Calculated properties

| formula | symmetry | functional | energy of mixing from Sr4CdInSi2 and Sr4CdInSn2 in the Pmm2 structure [meV/atom] |
|---|---|---|---|
| Sr8Cd2In2SnSi3 | Fmm2 | DFT-PBEsol | 5.774 |